Calculated properties

O-precovered Ru(0001) (0.25 ML, hcp sites, 2×2), surface Ru atom (bonded to H and 9 Ru, and to C of the adsorbate; 1.2 Å below the adsorbate-free surface's top heavy atom) beside intact adsorbed (benzene)(1,3-cyclohexadiene)ruthenium, areal coverage of 0.99 per square nanometer by r²SCAN ΔSCF on r²SCAN+rVV10 geometries (remark: its lab check passed, but had no case like this) -> core-level Ru 3d5/2 binding energy (from the Fermi level, calibrated to one measured line) 279.59 eV, core-level Ru 3d5/2 binding-energy shift (relative to the substrate's own line) -0.41 eV, initial-state part of the Ru 3d5/2 shift (relative to the substrate's own line) -0.40 eV, final-state (screening) part of the Ru 3d5/2 shift (relative to the substrate's own line) -0.01 eV